Simulation summary

- Ca9Zn(AsO4)6(O2) [P1]: r2SCAN+rVV10 EST (hole) 1.56 eV, STH level depth 3.01 eV
- CaNb2O6 [Pnma]: DFT (r2SCAN) EST (hole) 0.82 eV, STH level depth 2.07 eV